DFT results

Crystal & Space group & Theory & VB1–VB2 splitting [eV] \\
\hline
ThGaInCl$_{6}$ & P-31c & r2SCAN+rVV10 & 0.00 \\
Ga$_{3}$Ag$_{3}$SiSe$_{8}$ & P-4 & r2SCAN+rVV10 & 0.11 \\
CsIBr$_{6}$ & C2/m & r2SCAN+rVV10 & 0.03 \\
BiPbBS$_{4}$ & P2$_{1}$ & r2SCAN+rVV10 & 0.04 \\